DFT results

With HSE06 on r²SCAN geometries, we obtain for an O atom (bonded to 3 In and 1 Ga; to 2 In and 1 Ga without the defect; 3.03 Å from the defect) at interstitial H (charge -1; as a hydroxyl; nearest metals In at 2.5 Å, In at 2.7 Å, In at 2.8 Å, In at 3.2 Å and In at 3.3 Å) in amorphous In-Ga-Zn-O (In:Ga:Zn = 4:1:1) (remark: such values missed their lab check; a learned potential made the glass; metals trap two of the electrons, and in HSE06 such forms are almost never as stable as charge +1; includes a lasting rearrangement of the glass) a quadrupole coupling C_Q of ¹⁷O of -1.62 MHz. Calculations on an O atom (bonded to 3 In; 3.53 Å from the defect) at an O vacancy holding one H (charge +1; as H on metal; the missing O was bonded to 2 In and 2 Zn; nearest metals Zn at 1.5 Å, In at 2.2 Å, In at 2.3 Å, Zn at 2.3 Å and Zn at 3.4 Å) in amorphous In-Ga-Zn-O (In:Ga:Zn = 3:1:1) with HSE06 on r²SCAN geometries (remark: such values missed their lab check; a learned potential made the glass) yield a quadrupole coupling C_Q of ¹⁷O of 5.38 MHz. Calculations on an O atom (bonded to 3 Ga; 3.12 Å from the defect) at interstitial H (charge -1; as H on metal; nearest metals Ga at 1.6 Å, Ga at 2.2 Å, Ga at 2.6 Å, In at 2.8 Å and Ga at 3.1 Å) in amorphous indium gallium oxide with an atomic In:Ga ratio of 1:2 with DFT (r2SCAN) (remark: such values missed their lab check; a learned potential made the glass; usually not the lowest form at this charge) yield a quadrupole coupling C_Q of ¹⁷O of 5.38 MHz and a field-gradient asymmetry η of 0.48. With r²SCAN with semicore states, we obtain for an O atom (bonded to 1 In and 3 Zn at 1.91 to 2.15 Å) in amorphous indium zinc oxide with an atomic In:Zn ratio of 1:2 (quenched sample no. 7, free of defects) (remark: such values missed their lab check; a learned potential made the glass; the sign means little, as η is near 1) a quadrupole coupling C_Q of ¹⁷O of 1.45 MHz. Calculations on an O atom (bonded to 2 In and 2 Zn; 2.90 Å from the defect) at an O vacancy (charge 0; the missing O was bonded to 2 In, 1 Ga and 1 Zn; nearest metals Ga at 2.2 Å, Zn at 2.2 Å, In at 2.3 Å, In at 2.6 Å and In at 3.0 Å) in amorphous In-Ga-Zn-O (In:Ga:Zn = 2:1:1) with LAK on r²SCAN geometries (remark: such values missed their lab check; a learned potential made the glass; includes a lasting rearrangement of the glass) yield a quadrupole coupling C_Q of ¹⁷O of -1.05 MHz. With DFT (r2SCAN), we obtain for an O atom (neighbours Zn at 1.86 Å (which has 4 O), Zn at 1.92 Å (4 O), In at 1.99 Å (4 O); 2.61 Å from the defect) at interstitial H (charge -1; as H on metal; nearest metals Zn at 1.7 Å, Zn at 1.8 Å, In at 3.0 Å, Ga at 3.0 Å and In at 3.2 Å) in amorphous In-Ga-Zn-O (In:Ga:Zn = 2:1:2) (remark: such values missed their lab check; a learned potential made the glass; usually not the lowest form at this charge) a quadrupole coupling C_Q of ¹⁷O of 5.91 MHz and a field-gradient asymmetry η of 0.50. With HSE06 on r²SCAN geometries, we obtain for an O atom (bonded to 2 In and 1 Ga; to 3 In and 1 Ga without the defect; 3.21 Å from the defect) at an O vacancy (charge +2; the missing O was bonded to 2 In and 1 Ga; nearest metals Ga at 1.9 Å, In at 2.5 Å, In at 2.8 Å, In at 3.2 Å and In at 3.6 Å) in amorphous indium gallium oxide with an atomic In:Ga ratio of 2:1 (remark: such values missed their lab check; a learned potential made the glass; includes a lasting rearrangement of the glass) a quadrupole coupling C_Q of ¹⁷O of 4.65 MHz. With HSE06 on r²SCAN geometries, we obtain for an O atom (bonded to 4 In; 2.75 Å from the defect) at an O vacancy (charge 0; the missing O was bonded to 4 In; nearest metals In at 1.8 Å, In at 2.0 Å, In at 2.4 Å, In at 2.7 Å and In at 3.9 Å) in amorphous In-Ga-Zn-O (In:Ga:Zn = 10:1:1) (remark: such values missed their lab check; a learned potential made the glass) a quadrupole coupling C_Q of ¹⁷O of 3.82 MHz. With r²SCAN with semicore states, we obtain for an O atom (bonded to 3 In and 1 Zn at 1.97 to 2.36 Å) in amorphous In-Ga-Zn-O (In:Ga:Zn = 2:3:1) (quenched sample no. 6, free of defects) (remark: such values missed their lab check; a learned potential made the glass) a quadrupole coupling C_Q of ¹⁷O of -1.62 MHz. Calculations on an O atom (bonded to 1 In, 1 Ga and 1 Zn; 3.81 Å from the defect) at interstitial H (charge +1; as a hydroxyl; nearest metals Ga at 2.5 Å, Zn at 2.6 Å, In at 3.0 Å, Zn at 3.0 Å and Zn at 3.1 Å) in amorphous In-Ga-Zn-O (In:Ga:Zn = 1:3:6) with DFT (r2SCAN) (remark: such values missed their lab check; a learned potential made the glass) yield a quadrupole coupling C_Q of ¹⁷O of 5.04 MHz and a field-gradient asymmetry η of 0.39. With HSE06 on r²SCAN geometries, we obtain for an O atom (bonded to 2 In and 1 Ga; 3.59 Å from the defect) at an O vacancy holding one H (charge -1; as H on metal; the missing O was bonded to 1 In and 2 Ga; nearest metals In at 1.8 Å, Ga at 2.0 Å, Ga at 2.2 Å, Ga at 3.3 Å and Ga at 3.5 Å) in amorphous indium gallium oxide with an atomic In:Ga ratio of 1:5 (remark: such values missed their lab check; a learned potential made the glass; metals trap two of the electrons, and in HSE06 such forms are almost never as stable as charge +1) a quadrupole coupling C_Q of ¹⁷O of 5.82 MHz. With LAK on r²SCAN geometries, we obtain for an O atom (bonded to 1 Ga and 2 Zn; to 1 Ga and 3 Zn without the defect; 2.53 Å from the defect) at an O vacancy (charge +2; the missing O was bonded to 1 Ga and 2 Zn; nearest metals Zn at 2.2 Å, Ga at 2.7 Å, Zn at 2.8 Å, Zn at 3.0 Å and Ga at 3.5 Å) in InGaZnO4 (amorphous, quench rate = 3 K/ps) (remark: such values missed their lab check; a learned potential made the glass; includes a lasting rearrangement of the glass) a quadrupole coupling C_Q of ¹⁷O of 5.08 MHz. Calculations on an O atom (bonded to 3 Ga; to 3 Ga and 1 Zn without the defect; 2.78 Å from the defect) at an O vacancy (charge +2; the missing O was bonded to 3 Ga; nearest metals Ga at 2.0 Å, Ga at 2.1 Å, Ga at 2.7 Å, Ga at 2.7 Å and Zn at 3.2 Å) in amorphous gallium zinc oxide with an atomic Ga:Zn ratio of 5:1 with LAK on r²SCAN geometries (remark: such values missed their lab check; a learned potential made the glass) yield a quadrupole coupling C_Q of ¹⁷O of 4.20 MHz. Calculations on an O atom (bonded to 3 In and 1 Zn; 3.55 Å from the defect) at an O vacancy (charge 0; the missing O was bonded to 1 In, 1 Ga and 2 Zn; nearest metals Zn at 1.8 Å, In at 1.9 Å, Zn at 1.9 Å, Ga at 2.5 Å and Zn at 3.4 Å) in amorphous In-Ga-Zn-O (In:Ga:Zn = 1:1:2) with HSE06 on r²SCAN geometries (remark: such values missed their lab check; a learned potential made the glass; the sign means little, as η is near 1) yield a quadrupole coupling C_Q of ¹⁷O of -1.42 MHz. Calculations on an O atom (bonded to 4 Zn at 1.92 to 2.03 Å) in amorphous gallium zinc oxide with an atomic Ga:Zn ratio of 1:5 (quenched sample no. 7, free of defects) with LAK on r²SCAN geometries (remark: such values missed their lab check; a learned potential made the glass) yield a quadrupole coupling C_Q of ¹⁷O of -2.07 MHz. With LAK on r²SCAN geometries, we obtain for an O atom (bonded to 3 In and 1 Zn; 2.97 Å from the defect) at two interstitial H from a split H2 (charge 0; as one H on metal and a hydroxyl; the metals nearest to either H are Zn at 1.7 Å, In at 2.1 Å, In at 2.6 Å, In at 2.8 Å and In at 2.9 Å) in amorphous indium zinc oxide with an atomic In:Zn ratio of 2:1 (remark: such values missed their lab check; a learned potential made the glass) a quadrupole coupling C_Q of ¹⁷O of 3.01 MHz. With LAK on r²SCAN geometries, we obtain for an O atom (bonded to 1 Ga and 3 Zn; 3.67 Å from the defect) at an O vacancy with one H 4.2 Å away (charge -1; as H on metal; the missing O was bonded to 1 In and 3 Zn; the metals nearest to the vacant site are Ga at 1.5 Å, In at 1.8 Å, Zn at 2.5 Å, Zn at 2.6 Å and Zn at 3.3 Å) in amorphous In-Ga-Zn-O (In:Ga:Zn = 1:1:4) (remark: such values missed their lab check; a learned potential made the glass; metals trap two of the electrons, and in HSE06 such forms are almost never as stable as charge +1) a quadrupole coupling C_Q of ¹⁷O of 3.90 MHz. Calculations on an O atom (bonded to 3 In and 1 Zn at 2.12 to 2.32 Å) in amorphous indium zinc oxide with an atomic In:Zn ratio of 5:1 (quenched sample no. 7, free of defects) with LAK on r²SCAN geometries (remark: such values missed their lab check; a learned potential made the glass) yield a quadrupole coupling C_Q of ¹⁷O of 3.38 MHz. With LAK on r²SCAN geometries, we obtain for an O atom (bonded to 4 Zn at 1.91 to 2.00 Å) in amorphous In-Ga-Zn-O (In:Ga:Zn = 5:1:6) (quenched sample no. 7, free of defects) (remark: such values missed their lab check; a learned potential made the glass) a quadrupole coupling C_Q of ¹⁷O of -2.00 MHz. With HSE06 on r²SCAN geometries, we obtain for an O atom (bonded to 1 In and 3 Zn; 3.42 Å from the defect) at interstitial H (charge +1; as a hydroxyl; nearest metals Zn at 2.3 Å, Zn at 2.4 Å, Zn at 2.5 Å, Zn at 2.5 Å and Zn at 2.8 Å) in amorphous In-Zn oxide (In:Zn = 1:5) (remark: such values missed their lab check; a learned potential made the glass) a quadrupole coupling C_Q of ¹⁷O of 2.47 MHz. Calculations on an O atom (bonded to 1 In and 2 Ga; 2.13 Å from the defect) at interstitial H (charge -1; as a hydroxyl; nearest metals Ga at 2.6 Å, In at 2.7 Å, In at 2.9 Å, In at 2.9 Å and Ga at 2.9 Å) in amorphous In-Ga oxide (In:Ga = 1:1) with LAK on r²SCAN geometries (remark: such values missed their lab check; a learned potential made the glass; metals trap two of the electrons, and in HSE06 such forms are almost never as stable as charge +1) yield a quadrupole coupling C_Q of ¹⁷O of 3.48 MHz. With LAK on r²SCAN geometries, we obtain for an O atom (of a hydroxyl; neighbours Ga at 1.87 Å (which has 4 O), Ga at 1.98 Å (5 O); H at 0.967 Å; 0.97 Å from the defect) at interstitial H (charge +1; as a hydroxyl; nearest metals Ga at 2.4 Å, Ga at 2.4 Å, Ga at 2.8 Å, Ga at 3.0 Å and Ga at 3.3 Å) in non-crystalline Ga2O3 (remark: such values missed their lab check; a learned potential made the glass) a quadrupole coupling C_Q of ¹⁷O of 7.11 MHz and a field-gradient asymmetry η of 0.85. Calculations on an O atom (bonded to 2 In and 1 Ga; 3.49 Å from the defect) at interstitial H (charge +1; as a hydroxyl; nearest metals Ga at 2.5 Å, In at 2.6 Å, In at 2.7 Å, In at 2.8 Å and In at 2.8 Å) in amorphous In-Ga-Zn-O (In:Ga:Zn = 3:2:1) with DFT (r2SCAN) (remark: such values missed their lab check; a learned potential made the glass) yield a quadrupole coupling C_Q of ¹⁷O of 4.73 MHz and a field-gradient asymmetry η of 0.72. Calculations on an O atom (bonded to 2 In and 2 Zn; 3.59 Å from the defect) at an O vacancy holding one H (charge +1; as H on metal; the missing O was bonded to 3 In and 1 Zn; nearest metals Zn at 1.8 Å, In at 2.2 Å, In at 2.3 Å, In at 2.8 Å and In at 2.9 Å) in amorphous indium zinc oxide with an atomic In:Zn ratio of 1:1 with HSE06 on r²SCAN geometries (remark: such values missed their lab check; a learned potential made the glass) yield a quadrupole coupling C_Q of ¹⁷O of 1.76 MHz. With HSE06 on r²SCAN geometries, we obtain for an O atom (bonded to 3 In and 1 Ga; 3.01 Å from the defect) at interstitial H (charge -1; as H on metal; nearest metals Ga at 1.7 Å, In at 2.3 Å, Ga at 2.9 Å, Ga at 3.2 Å and In at 3.3 Å) in amorphous indium gallium oxide with an atomic In:Ga ratio of 3:1 (remark: such values missed their lab check; a learned potential made the glass; usually not the lowest form at this charge; the sign means little, as η is near 1) a quadrupole coupling C_Q of ¹⁷O of -1.74 MHz. With DFT (r2SCAN), we obtain for an O atom (bonded to 1 In and 2 Zn; 3.84 Å from the defect) at an O vacancy (charge +2; the missing O was bonded to 2 In and 1 Zn; nearest metals Zn at 2.1 Å, In at 2.4 Å, In at 2.8 Å, Zn at 3.1 Å and Zn at 3.1 Å) in amorphous In-Ga-Zn-O (In:Ga:Zn = 2:1:3) (remark: such values missed their lab check; a learned potential made the glass; includes a lasting rearrangement of the glass) a quadrupole coupling C_Q of ¹⁷O of 4.17 MHz and a field-gradient asymmetry η of 0.73. Calculations on an O atom (bonded to 2 Ga and 2 Zn; 2.79 Å from the defect) at an O vacancy holding two H (charge 0; as two H on metals; the missing O was bonded to 2 Ga and 1 Zn; nearest metals Ga at 1.8 Å, Ga at 2.1 Å, Zn at 2.1 Å, Ga at 3.5 Å and Zn at 3.7 Å) in amorphous gallium zinc oxide with an atomic Ga:Zn ratio of 1:1 with DFT (r2SCAN) (remark: such values missed their lab check; a learned potential made the glass) yield a quadrupole coupling C_Q of ¹⁷O of -4.39 MHz and a field-gradient asymmetry η of 0.22. Calculations on an O atom (bonded to 3 Ga; 3.43 Å from the defect) at an O vacancy (charge +2; the missing O was bonded to 3 Ga; nearest metals Ga at 2.5 Å, Ga at 3.3 Å, Zn at 3.3 Å, Zn at 3.4 Å and Ga at 3.5 Å) in amorphous gallium zinc oxide with an atomic Ga:Zn ratio of 2:1 with HSE06 on r²SCAN geometries (remark: such values missed their lab check; a learned potential made the glass; includes a lasting rearrangement of the glass) yield a quadrupole coupling C_Q of ¹⁷O of 7.08 MHz. With LAK on r²SCAN geometries, we obtain for an O atom (bonded to 4 Zn; 3.16 Å from the defect) at an O vacancy holding one H (charge -1; as H on metal; the missing O was bonded to 2 In and 1 Zn; nearest metals Zn at 1.9 Å, In at 2.1 Å, In at 2.2 Å, Zn at 2.6 Å and Zn at 2.9 Å) in amorphous indium zinc oxide with an atomic In:Zn ratio of 1:3 (remark: such values missed their lab check; a learned potential made the glass; it may ionize in a larger cell; metals trap two of the electrons, and in HSE06 such forms are almost never as stable as charge +1; the sign means little, as η is near 1) a quadrupole coupling C_Q of ¹⁷O of 1.94 MHz. With DFT (r2SCAN), we obtain for an O atom (bonded to 3 Zn; 3.06 Å from the defect) at an O vacancy holding one H (charge -1; as H on metal; the missing O was bonded to 1 Ga and 3 Zn; nearest metals Zn at 1.3 Å, Ga at 1.7 Å, Zn at 2.0 Å, Zn at 2.1 Å and Zn at 3.2 Å) in amorphous Ga-Zn oxide (Ga:Zn = 1:2) (remark: such values missed their lab check; a learned potential made the glass; it may ionize in a larger cell; metals trap two of the electrons, and in HSE06 such forms are almost never as stable as charge +1) a quadrupole coupling C_Q of ¹⁷O of 3.37 MHz and a field-gradient asymmetry η of 0.43. Calculations on an O atom (bonded to 3 Ga at 1.82 to 1.91 Å) in amorphous In-Ga-Zn-O (In:Ga:Zn = 1:3:2) (quenched sample no. 8, free of defects) with r²SCAN with semicore states (remark: such values missed their lab check; a learned potential made the glass) yield a quadrupole coupling C_Q of ¹⁷O of 5.55 MHz. Calculations on an O atom (bonded to 4 In; 3.65 Å from the defect) at an O vacancy (charge 0; the missing O was bonded to 4 In; nearest metals In at 1.7 Å, In at 2.2 Å, In at 2.3 Å, In at 2.6 Å and In at 3.8 Å) in non-crystalline In2O3 with LAK on r²SCAN geometries (remark: such values missed their lab check; a learned potential made the glass; it may ionize in a larger cell; includes a lasting rearrangement of the glass) yield a quadrupole coupling C_Q of ¹⁷O of 2.66 MHz.